Calculated properties

SevenNet-0 (machine-learned potential) predicts that Cu₄Ti₃Mg [R-3m] has a lowest optical phonon at the zone centre (negative if imaginary) of 69.47 cm⁻¹.